Simulation summary

Crystal & Symmetry & System & Functional & Remark & Result \\
\hline
inverse spinel MgGa2O4 & Imma & interstitial N & r2SCAN & - & N–host binding energy for a single guest atom -5.01 eV; volume occupied by a single inserted N atom 11.0 Å3; change in the cell's net magnetic moment due to a single nitrogen interstitial 1 Bohr magnetons \\
Sr2Pt7Ga12 & P-6 & interstitial N & r2SCAN & - & N–host binding energy for a single guest atom -0.42 eV; volume occupied by a single inserted N atom 11.2 Å3; change in the cell's net magnetic moment due to a single nitrogen interstitial 0.00 Bohr magnetons \\
Sc5TiN6 & C2/m & interstitial N & r2SCAN & - & N–host binding energy for a single guest atom -2.96 eV; volume occupied by a single inserted N atom 10.6 Å3; change in the cell's net magnetic moment due to a single nitrogen interstitial 0.00 Bohr magnetons \\
SnGe7 & P-43m & interstitial N & r2SCAN & with the framework broken & N–host binding energy for a single guest atom -1.88 eV \\
Ta4GaC3 & P63/mmc & N interstitial & PBEsol & - & N–host binding energy for a single guest atom 0.45 eV; volume occupied by a single inserted N atom 3.1 Å3; change in the cell's net magnetic moment due to a single nitrogen interstitial 0.00 Bohr magnetons \\
FeGa3 & P42/mnm & interstitial N & r2SCAN & - & N–host binding energy for a single guest atom -1.18 eV; volume occupied by a single inserted N atom 11.7 Å3; change in the cell's net magnetic moment due to a single nitrogen interstitial 1 Bohr magnetons \\
CoAl4 & Cmmm & interstitial N & r2SCAN & - & N–host binding energy for a single guest atom 0.76 eV; volume occupied by a single inserted N atom 13.4 Å3; change in the cell's net magnetic moment due to a single nitrogen interstitial 0.00 Bohr magnetons \\
Ta3W5 & Im-3m & N interstitial & r2SCAN & - & N–host binding energy for a single guest atom 0.81 eV; volume occupied by a single inserted N atom 7.8 Å3; change in the cell's net magnetic moment due to a single nitrogen interstitial 0.00 Bohr magnetons \\
tetragonal Ru2Ge3 & - & N interstitial & r2SCAN & - & N–host binding energy for a single guest atom -3.05 eV \\
Fe8Pt & I4/mmm & interstitial N & r2SCAN & - & N–host binding energy for a single guest atom -0.02 eV; volume occupied by a single inserted N atom 6.6 Å3; change in the cell's net magnetic moment due to a single nitrogen interstitial -0.03 Bohr magnetons \\
Ti4CuGa5 & P4/m & N interstitial & r2SCAN & - & N–host binding energy for a single guest atom 1.58 eV; volume occupied by a single inserted N atom 5.8 Å3; change in the cell's net magnetic moment due to a single nitrogen interstitial 0.00 Bohr magnetons \\
CaGd4O7 & P-1 & N interstitial & r2SCAN & with one O atom pushed out of its site & N–host binding energy for a single guest atom -3.17 eV; volume occupied by a single inserted N atom 4.8 Å3 \\
Ge2AsTe6 & C2/c & interstitial N & r²SCAN+rVV10 & - & N–host binding energy for a single guest atom -1.43 eV; volume occupied by a single inserted N atom 15.5 Å3; change in the cell's net magnetic moment due to a single nitrogen interstitial 0.00 Bohr magnetons \\
Cu2ZrSn & P63/mmc & N interstitial & r2SCAN & - & N–host binding energy for a single guest atom 0.55 eV; volume occupied by a single inserted N atom 13.7 Å3; change in the cell's net magnetic moment due to a single nitrogen interstitial 0.00 Bohr magnetons \\
CoSi4 & I4/mmm & N interstitial & r2SCAN & - & N–host binding energy for a single guest atom -0.36 eV; volume occupied by a single inserted N atom 6.5 Å3; change in the cell's net magnetic moment due to a single nitrogen interstitial 0.00 Bohr magnetons \\
Mo5C2 & C2/c & N interstitial & r2SCAN & - & N–host binding energy for a single guest atom 0.91 eV; volume occupied by a single inserted N atom 4.6 Å3; change in the cell's net magnetic moment due to a single nitrogen interstitial 0.00 Bohr magnetons \\
CrB-type ScSi & - & N interstitial & r2SCAN & - & N–host binding energy for a single guest atom 0.91 eV; volume occupied by a single inserted N atom 4.2 Å3; change in the cell's net magnetic moment due to a single nitrogen interstitial 0.00 Bohr magnetons \\
BiIn2Te3 & Immm & N interstitial & r²SCAN+rVV10 & - & N–host binding energy for a single guest atom -1.83 eV; volume occupied by a single inserted N atom 10.6 Å3; change in the cell's net magnetic moment due to a single nitrogen interstitial 0.00 Bohr magnetons \\
ε-FeSi-type NiSi & - & N interstitial & r2SCAN & - & N–host binding energy for a single guest atom -1.30 eV; volume occupied by a single inserted N atom 12.9 Å3; change in the cell's net magnetic moment due to a single nitrogen interstitial 0.00 Bohr magnetons \\
InP & - & N interstitial & r²SCAN+rVV10 & - & N–host binding energy for a single guest atom -2.39 eV; volume occupied by a single inserted N atom 12.6 Å3; change in the cell's net magnetic moment due to a single nitrogen interstitial 1 Bohr magnetons \\
PrMnSi2 & Cmcm & N interstitial & r2SCAN & 4f moments left out & N–host binding energy for a single guest atom -0.19 eV; volume occupied by a single inserted N atom 8.6 Å3; change in the cell's net magnetic moment due to a single nitrogen interstitial 0.45 Bohr magnetons \\
La2MgRuO6 & R-3 & interstitial N & r2SCAN & for that concentration alone & N–host binding energy for a single guest atom -3.20 eV \\
ZnZr8N4 & I4/m & interstitial N & r2SCAN & - & N–host binding energy for a single guest atom 3.12 eV; volume occupied by a single inserted N atom 1.2 Å3; change in the cell's net magnetic moment due to a single nitrogen interstitial 0.00 Bohr magnetons \\
LiTaO2 & P63/mmc & N interstitial & r2SCAN & may include the filling of a band & N–host binding energy for a single guest atom -4.13 eV \\
ScHf2N3 & P-3m1 & N self-interstitial & r2SCAN & - & N–host binding energy for a single guest atom -2.55 eV; volume occupied by a single inserted N atom 13.9 Å3; change in the cell's net magnetic moment due to a single nitrogen interstitial 0.00 Bohr magnetons \\
SrSiO3 & P-1 & N interstitial & r2SCAN & with the framework broken & N–host binding energy for a single guest atom -4.14 eV \\
Ni7PdSi8 & P-1 & N interstitial & r2SCAN & - & N–host binding energy for a single guest atom -1.42 eV; volume occupied by a single inserted N atom 8.8 Å3; change in the cell's net magnetic moment due to a single nitrogen interstitial 0.00 Bohr magnetons \\
PdCu3Ga8 & P4/mmm & N interstitial & r2SCAN & - & N–host binding energy for a single guest atom -1.54 eV; volume occupied by a single inserted N atom 14.9 Å3; change in the cell's net magnetic moment due to a single nitrogen interstitial 0.00 Bohr magnetons \\
hcp Fe & P63/mmc & interstitial N & r2SCAN & - & N–host binding energy for a single guest atom 1.48 eV; volume occupied by a single inserted N atom 6.3 Å3; change in the cell's net magnetic moment due to a single nitrogen interstitial -1.01 Bohr magnetons \\
Pt9Zn2Sb & P4/mmm & N interstitial & r2SCAN & - & N–host binding energy for a single guest atom -2.41 eV; volume occupied by a single inserted N atom 11.8 Å3; change in the cell's net magnetic moment due to a single nitrogen interstitial 0.00 Bohr magnetons \\
TaNb2B4 & Immm & N interstitial & r2SCAN & - & N–host binding energy for a single guest atom -1.53 eV; volume occupied by a single inserted N atom 8.0 Å3; change in the cell's net magnetic moment due to a single nitrogen interstitial 0.00 Bohr magnetons \\
cubic SrTaO3 & - & N interstitial & r2SCAN & sensitive to the k-mesh & N–host binding energy for a single guest atom 1.25 eV \\